Computed values

Li5O6Re [C2/m], Li self-interstitial by r²SCAN with HSE06 band edges (remark: further charges may be stable) -> transition level above valence band (+1/0) 2.75 eV, transition level below conduction band (+1/0) 0.85 eV
Ba2TiS4 [Pnma], Nb on Ti's site by HSE06 (remark: further charges may be stable) -> transition level above valence band (+1/0) 2.37 eV, transition level below conduction band (+1/0) 0.59 eV
SSe3Sr4 [P4/mmm], S self-interstitial by r²SCAN+rVV10 with HSE06 band edges -> transition level above valence band (+1/0) 0.18 eV, transition level below conduction band (+1/0) 2.92 eV, transition level above valence band (0/-2) 2.84 eV, transition level below conduction band (0/-2) 0.27 eV
orthorhombic BaF2 [Pnma], S on F's site, site 4c at 0.47 0.25 0.83 by r²SCAN with HSE06 band edges (remark: further charges may be stable) -> transition level above valence band (0/-1) 4.37 eV, transition level below conduction band (0/-1) 4.75 eV